Simulation summary

## cubic MgO in Fm3̄m, cubic, oxygen–magnesium divacancy, charge 0, atom: Mg with 5 O at 1.96 to 2.06 Å, 2.3 Å from the defect
r²SCAN results
ground-state q_Bader(Mg): 1.65 e
Mg Bader charge variation ΔQ with respect to the perfect lattice: -0.02 e